Simulation summary

r2SCAN predicts that orthorhombic LiTmSiO4 [Pnma, no. 62] has an activation energy for hole hopping of 0.35 eV.

r2SCAN predicts that Li2SiO3 [Cmc21] has an activation energy for hole hopping of 0.25 eV.